Calculated properties

## reactant adduct in the vapor-phase ligand-exchange step NbBr5 + Al(C2H5)3 → Nb(C2H5)Br4 + Al(C2H5)2Br, in the singlet electronic state
PBE0-D3(BJ)//ωB97X-D3(BJ) results
remark: not checked against measurements
enthalpy at 298 K relative to the separated reactants: -45.0 kJ/mol

## OH-terminated amorphous Al2O3 (7.2 OH nm⁻²), reaction O-H* + Mo(NtBu)2(NMe2)2 → O-Mo(NtBu)2(NMe2)* + HNMe2 (Mo(NtBu)2(NMe2)2 = bis(tert-butylimido)bis(dimethylamido)molybdenum) at a full inhibitor layer of aniline (bound by aniline + OH* → C6H6N* + H2O; 4.5 per nm²), less one molecule per cell,, 1.11 nm² periodic slab model
r²SCAN+rVV10 results
remark: not checked against measurements; crowded by its periodic images; from a constrained structure, not a true saddle; one patch of a glass that a learned potential made; the slab has a lower form
activation barrier (from the adsorbed state): 6.28 eV

## reaction cyclo[C(C)CCHCHCH]* → cyclo[CCCHCHCH]* + C* on Al/Ni-terminated NiAl(110)
harmonic transition-state theory on optB88-vdW//rev-vdW-DF2 results
remark: the same calculation in rev-vdW-DF2 missed its lab check on barriers
log10 of the forward rate constant in s⁻¹ (200 °C): 3.7
log10 of the forward rate constant in s⁻¹ (300 °C): 5.4
log10 of the forward rate constant in s⁻¹ (400 °C): 6.5
log10 of the backward rate constant in s⁻¹ (300 °C, per site at unit coverages): 6.1

## gaseous OsOCl4, name: tetrachlorooxoosmium
binary-encounter-Bethe (BEB) theory on Hartree-Fock orbitals with an ωB97M-V threshold results
remark: not checked against measurements; its ionization threshold is unsure; Hartree-Fock's electronic state may differ from DFT's
electron-impact ionization rate coefficient (Maxwellian electrons, kT = 2 eV): 2.2e-16 m³/s
electron-impact ionization rate coefficient (Maxwellian electrons, kT = 3 eV): 2.3e-15 m³/s
electron-impact ionization rate coefficient (Maxwellian electrons, kT = 5 eV): 1.8e-14 m³/s
electron-impact ionization rate coefficient (Maxwellian electrons, kT = 10 eV): 1e-13 m³/s

## CH2C(C)CH2* → CH2CC* + CH2* on Ru(10-11)
rev-vdW-DF2 results
remark: not checked against measurements
reaction energy (each species adsorbed separately): -0.06 eV

## rutile TiO2 (P42/mnm), Fe on Ti's site, charge -2, spin 2, about D2h symmetry, nucleus: O with 2 Ti at 1.88 Å and 1 Fe at 2.04 Å, 2.04 Å from the atom with the most spin, mean of 2 alike
r²SCAN on HSE06 geometries results
quadrupole coupling eQVzz/h of ¹⁷O: -1.74 MHz
net spin on the atom (in its Voronoi cell): 0.048 electrons

## tantalum metal (Im-3m), free-standing (110) nanofilm (thickness 1.17 nm), slab of 5 atomic layers, ordered Cl adlayer (6.5 atoms/nm²) on the top surface, 300 K, transport along [1-1-1]
PBEsol on rescaled r²SCAN geometries results
remark: not checked against measurements
ballistic conductance per width (Fermi level shifted by -0.2 eV): 17.6 G₀/nm
ballistic conductance per width (Fermi level shifted by -0.1 eV): 17.2 G₀/nm
ballistic conductance per width (Fermi level shifted by +0.1 eV): 16.0 G₀/nm
ballistic conductance per width (Fermi level shifted by +0.2 eV): 15.4 G₀/nm

## indium(III) phosphide, Au at the In position, spin state with total moment 2 μB for defect charge 0 and 1 μB for defect charge -1
r²SCAN results
remark: the spin is unsure; such energies were too low in their lab check
vertical emission energy if radiative (electron capture at charge 0): 0.56 eV
vertical photoionization energy (electron release from charge -1): 0.77 eV
vertical emission energy if radiative (hole capture at charge -1): 0.26 eV
vertical photoionization energy (hole release from charge 0): 0.47 eV

## LuNiAl4 (Cmcm), r2SCAN structure, axes a < c < b
HSE06 + Boltzmann transport with a constant mean free path results
remark: the same calculation in r2SCAN missed its lab check; so anisotropic that a polycrystal's value can lie far from the mean
apparent carrier density from the size of the mean Hall coefficient at 295 K: 3.19 ×10²² cm⁻³
Hall mobility at 295 K per nm of mean free path: 1.19 cm²/(V s)

## hydrogen-covered (0001) face of 4H-SiC with bilayer-high surface steps, reaction SiH3(g) + H* → SiH4(g) (abstraction by a radical) at a surface C atom at a step's edge, 2.62 nm² simulation cell
r²SCAN+rVV10 results
Si-H distance at the transition state (a bond that the reaction forms): 1.63 Å
C-H distance at the transition state (a bond that the reaction breaks): 1.57 Å
lower bound on the transition state's imaginary frequency: 900 cm-1

## atomic N adsorbed on Si(111), with one CH3 on each top Si atom, surface coverage 0.87 /nm²
HSE06-D3//r²SCAN+rVV10 results
remark: not checked against measurements; a bond of the surface opens
adsorption energy (negative if bound): -3.72 eV
adsorption energy (against half a free N2 molecule): 1.19 eV

## clean Cu(111) vs. amorphous HfO2 with 6.7 OH/nm², initial uptake of (cyclopentadienyl)tris(dimethylamido)hafnium after the inhibitor 1,3-dimethylimidazol-2-ylidene (100 Pa; a full layer wherever it stays), 10 Pa precursor partial pressure
transition-state theory on optB88-vdW//r²SCAN+rVV10 (no better than guessing on published processes) results
remark: r2SCAN+rVV10 missed its lab check on sticking probabilities; first steps on ideal surfaces, not a film's selectivity; one patch of a glass that a learned potential made; the limits are for a further step that takes 1 s or no time; this approach missed its lab check on selectivity; uptake on Cu(111) is rough
lower limit of log10 of the uptake rate on Cu(111) over that on HfO2 (250 °C): -15.4
upper limit of log10 of the uptake rate on Cu(111) over that on HfO2 (250 °C): -13.5

## electron-induced dipolar dissociation of gaseous SiFClI2 into Cl⁻ and SiFI2⁺
CCSD(T)//ωB97X-D3(BJ) results
remark: not checked against measurements
thermochemical threshold energy at 0 K: 8.52 eV

## slab model of the orthorhombic Pca21 HfO2 (101) surface (free-standing, 8 cation layers), polar along c, 1×2 lateral cell, O²⁻ excess on the positive face and equal deficit on the negative face, each 1 per 73 Å²
r²SCAN+rVV10 results
remark: not checked against measurements
mean cation Bader charge in cation layer 1 (counted from the polarization's positive face): 2.57 e
mean cation Bader charge in cation layer 2 (counted from the polarization's positive face): 2.64 e
mean cation Bader charge in cation layer 3 (counted from the polarization's positive face): 2.66 e
mean cation Bader charge in cation layer 4 (counted from the polarization's positive face): 2.66 e
mean cation Bader charge in cation layer 5 (counted from the polarization's positive face): 2.66 e
mean cation Bader charge in cation layer 6 (counted from the polarization's positive face): 2.66 e

## α-quartz silicon dioxide, Sn at the Si position, ground-state structure at each charge state q
r²SCAN results
remark: not checked against measurements
lowest principal value of the elastic dipole (positive if it expands the crystal) (charge 0): -0.1 eV
middle principal value of the elastic dipole (positive if it expands the crystal) (charge 0): 3.4 eV
highest principal value of the elastic dipole (positive if it expands the crystal) (charge 0): 6.2 eV

## TiO2 in the rutile structure with Sn occupying 1 of the Ti sites in 8 formula units, pseudomorphic (110) film on IrO2, P1 symmetry
r²SCAN+rVV10 results
remark: not checked against measurements
strain energy relative to the stress-free cell: 117.3 meV per formula unit
mean in-plane stress (positive if tensile): 5.5 GPa
strain imposed on the film's plane through the basal lattice constant (positive if tensile): -2.95 %
strain imposed on the film's plane through lattice constant c (positive if tensile): 5.97 %

## the aqueous cleavage of the Si-O bond of Si(OH)2F-OSi(OH)3 (a cluster model of SiO2) by water (helped by F⁻), 3 further explicit waters, etchant at 1 mol/L, associative path
B3LYP-D4/C-PCM results
remark: this method missed its lab check
Gibbs energy rise at 25 °C (between the two points that set ωB97M-V's barrier): 74.1 kJ/mol

## commensurately strained Al0.25Ga0.75N on (0001) GaN, Ga atom (bonded to 1 H at 1.83 Å and 4 N at 1.99 to 2.02 Å; bonded to the added H; 1.6 Å into the Al0.25Ga0.75N from the interface at the Ga face (0001) of GaN) at interstitial H (charge -1; 2.3 Å into the Al0.25Ga0.75N from the interface at the Ga face (0001) of GaN) in a stack
HSE results
remark: one small model of the interface; the alloy is an ordered stand-in
intrinsic-atomic-orbital (IAO) charge of Ga (ground state): 0.82 e

## Re–Re pair (neutral atoms, isolated), lowest electronic state found, head-on collision, vs. center-of-mass energy
scalar-relativistic PBE0 results
remark: not checked against measurements; lacks spin-orbit coupling, which matters here
distance of closest approach (at 1 eV): 1.752 Å
distance of closest approach (at 3 eV): 1.692 Å
distance of closest approach (at 10 eV): 1.573 Å
distance of closest approach (at 30 eV): 1.413 Å
distance of closest approach (at 100 eV): 1.197 Å

## 5-atom Ag cluster on the bare TiN(100) surface, lowest-energy structure found, unreacted with the surface
GGA-PBEsol results
remark: the same calculation in r2SCAN+rVV10 missed its lab check; a larger cell may hold a lower, longer shape
binding energy per atom against isolated adatoms (positive if bound): 0.64 eV
energy to detach one atom as an isolated adatom: 0.88 eV
energy per atom relative to the bulk metal: 0.98 eV
binding energy per atom against free atoms (positive if bound): 2.11 eV
energy to split into adsorbed clusters of 3 and 2 atoms: 1.45 eV

## amorphous mixed oxide of indium, gallium and zinc in the atomic proportions 4:2:3, O atom (bonded to 4 In; 2.43 Å from the defect) at an O vacancy holding one H (charge -1; as H on metal; the missing O was bonded to 3 In; nearest metals In at 1.4 Å, In at 2.1 Å, In at 2.3 Å, Zn at 2.9 Å and Zn at 3.3 Å)
LAK on r²SCAN geometries results
remark: such values missed their lab check; a learned potential made the glass; it may ionize in a larger cell; metals trap two of the electrons, and in HSE06 such forms are almost never as stable as charge +1
quadrupole coupling C_Q of ¹⁷O: 3.34 MHz

## elementary step SiHCH3* + * → SiCH3* + H* on tetragonal MoSi2(112) with Si termination
harmonic transition-state theory on rev-vdW-DF2 results
remark: this method missed its lab check on barriers
log10 of the forward rate constant in s⁻¹ (200 °C): 6.6
log10 of the forward rate constant in s⁻¹ (300 °C): 7.7
log10 of the forward rate constant in s⁻¹ (400 °C): 8.5

## dissociation of adsorbed CF into C* and F* on Ir(211)
harmonic transition-state theory on optB88-vdW//rev-vdW-DF2 results
remark: the same calculation in rev-vdW-DF2 missed its lab check on barriers
log10 of the forward rate constant in s⁻¹ (200 °C): 2.2
log10 of the forward rate constant in s⁻¹ (300 °C): 4.1
log10 of the forward rate constant in s⁻¹ (400 °C): 5.5
log10 of the backward rate constant in s⁻¹ (300 °C, per site at unit coverages): 1.9

## Ru_1 on Cu(110)
transition-state theory on RPBE with r²SCAN+rVV10's prefactor results
remark: the same calculation in r2SCAN+rVV10 missed its lab check on barriers; the adatom is metastable, as it's lower once it enters or rearranges the surface; the prefactor is assumed, and may be tenfold off
rate per path of exchange with a surface atom (25 °C): 2.1e+07 s⁻¹
rate per path of exchange with a surface atom (100 °C): 2.2e+08 s⁻¹
rate per path of exchange with a surface atom (250 °C): 3.3e+09 s⁻¹
rate per path of exchange with a surface atom (400 °C): 1.5e+10 s⁻¹

## titanium (P63/mmc), random distribution of Al on the Ti sublattice, N_defects/N_sites = 12.0/100, static ions, directional average
PBEsol + Kubo-Greenwood results
remark: not checked against measurements
residual resistivity: 136 μΩ cm
residual resistivity per defect concentration: 11 μΩ cm per % of sites

## isolated neutral Mg–Zn diatomic system, lowest electronic state found, relative to the separated-atom limit
scalar-relativistic PBE0 results
remark: not checked against measurements
interaction energy (1.1 Å apart): 38.57 eV
interaction energy (1.2 Å apart): 26.30 eV
interaction energy (1.3 Å apart): 18.58 eV
interaction energy (1.4 Å apart): 13.50 eV
interaction energy (1.5 Å apart): 9.999 eV
interaction energy (1.6 Å apart): 7.517 eV

## the gas-phase reaction SeH(vinyl) → Se + C2H4
transition-state theory on r²SCAN-D4//PBE0-D3(BJ) results
remark: not checked against measurements; the saddle lies below the separated products; the products need a change of spin
log10 of the high-pressure rate constant in s⁻¹ (200 °C): -4.9
log10 of the high-pressure rate constant in s⁻¹ (300 °C): -1.7
log10 of the high-pressure rate constant in s⁻¹ (400 °C): 0.6

## aluminum nitride, complex of an interstitial H atom and interstitial N, charge +1, spin 1/2, about C1 symmetry, nucleus: H with 1 N at 1.03 Å, part of the defect, 1.92 Å from the atom with the most spin
PBEsol on HSE06 geometries results
isotropic ¹H hyperfine coupling a: -13.2 MHz
axial ¹H hyperfine coupling b (A∥ = a + 2b): 8.68 MHz
net spin on the atom (in its Voronoi cell): 0.013 electrons

## gas-phase dissociation SnMe3(NMe2)⁺ → SnMe3⁺ + NMe2
ωB97M-V//ωB97X-D3(BJ) results
remark: not checked against measurements
dissociation energy at 0 K: 2.02 eV

## the gas-phase oxidative addition CuCl + CH4 → CuH(CH3)Cl
ωB97X-D3(BJ) results
Hirshfeld charge on the Cu in the first reactant: 0.42 e
C-H distance (reacting bond in the second reactant): 1.10 Å
C-H Mayer bond order (reacting bond in the second reactant): 1.00
Hirshfeld charge on the C in the second reactant: -0.17 e

## one Zr atom on free-standing graphene with a divacancy whose 4 rim atoms are replaced by N and O in turn
RPBE on r²SCAN+rVV10 geometries results
remark: not checked against measurements; assumes that the spin changes freely; leaving the opening costs more
barrier to pass through the sheet from its deepest site: 3.18 eV

## InGaZnO4 (R3m) containing 1.4×10²¹ cm⁻³ of Mg_Zn defects (11.1% of Zn sites), crystalline, separate Ga and Zn layers, periodic dopants (q = 0), undoped r2SCAN cell, w/o SOC
HSE06 on r²SCAN geometries results
remark: not checked against measurements
shift of the valence band edge on doping (aligned at the host's cores): -0.057 eV
spectral weight kept by the valence band edge: 92 %
share of the valence band edge on Mg: 0.2 %
shift of the conduction band edge on doping (aligned at the host's cores): 0.034 eV
spectral weight kept by the conduction band edge: 100 %
share of the conduction band edge on Mg: 0.4 %